Calculated properties

Crystal	Space group	Theory	Remark	Result
Ag2HgGeTeSe3(100) surface	P1, triclinic	r2SCAN meta-GGA	perhaps lowered by a distortion	surface energy 0.25 J m⁻²
sodium manganese sulfide Na2Mn2S3	C2/c, monoclinic	r2SCAN meta-GGA	-	bulk modulus B_0 39 GPa
bismuth copper manganese oxide BiCu3Mn4O12	Im-3, cubic	r2SCAN meta-GGA	-	maximum local moment m_max 2.73 μB; net magnetization 0.60 T; unsigned degree of spin polarisation at E_F 100 %
strontium manganese oxide Sr2Mn2O5	Pbam, orthorhombic	r2SCAN meta-GGA	-	heat of formation -2.64 eV per atom